Computed values

* tetragonal NaLi2CrO4 (I-42m, No. 121): RPA@r2SCAN ΔE_f -2.07 eV/atom
* hexagonal Na3Eu3Sb2Bi (P-62m, No. 189): hybrid DFT (HSE06) ΔE_f -0.93 eV/atom